When the neutral copper interstitial (Cu(i)) in cubic K3Bi (potassium-rich, 32 atoms/cell) is calculated with r2SCAN+rVV10 (remark: doubtful: it includes the strain energy of another functional's geometry), the E_form is 1.99 eV.
When Cs3H2F in Immm is calculated with PET-MAD-S 1.6 (machine-learned potential), the G_Hill is 7.83 GPa, the Young's modulus (Voigt–Reuss–Hill average) is 19.41 GPa, the Poisson's ratio (Voigt–Reuss–Hill average) is 0.238, the aggregate compressional wave velocity V_P is 2.430 km s⁻¹, the transverse acoustic velocity v_T in polycrystalline form is 1.424 km s⁻¹ and the Debye temperature Θ_D from the average sound velocity is 151.2 K.